Computed values

Task: estimate the GGA-PBEsol result for Ga6AsSb5 in Cm.
Answer: computed band-gap energy 0.0 eV

Task: estimate the GGA-PBE result for titanium dioxide in No. 154 (+0.8% biaxial strain in the (0001) plane).
Answer: computed band-gap energy 3.3 eV
In experiments on unstrained TiO2 (anatase, I41/amd), the band gap is 3.2 eV (bulk).

Task: estimate the HSE result for K2AgAlCl6 in No. 225.
Answer: computed band-gap energy 3.7 eV

Task: estimate the GGA-PBEsol result for γ-TiH in P42/mmc (at 5 GPa).
Answer: computed band-gap energy 0.0 eV

Task: estimate the GW (G0W0@PBE) result for high quartz (silica).
Answer: computed band-gap energy 8.6 eV
Experimentally, SiO2 (amorphous, fused silica) has a band gap of 9.0 eV (298 K).

Task: estimate the HSE06@PBE result for germanium tetrabromide in No. 215 (+4.5% biaxial strain in the (001) plane, other dimensions held).
Answer: computed band-gap energy 3.7 eV

Task: estimate the GGA-PBEsol result for Sc7AlN8 in C2/m (+2.4% uniaxial strain along [100]).
Answer: computed band-gap energy 0.0 eV

Task: estimate the BLYP result for MnCoS in No. 216.
Answer: computed band-gap energy 0.0 eV

Q: What does GLLB-SC give for K2NaGaP2 in Ibam (remark: doubtful: the k-points may have missed a band edge, or a crossing of bands)?
A: The computed band-gap energy is 3.1 eV.

Q: What does HSE give for lanthanum disilicate in No. 11?
A: The computed band-gap energy is 6.7 eV.

Q: What does HSE06@PBE give for Cd2Zn2SSe3 in No. 6?
A: The computed band-gap energy is 1.8 eV.

Task: estimate the r²SCAN result for cubic STO (+3% biaxial strain in the (001) plane, other dimensions held).
Answer: computed band-gap energy 2.0 eV
As measured, unstrained SrTiO3 (perovskite, Pm-3m) has a band gap of 3.26 eV.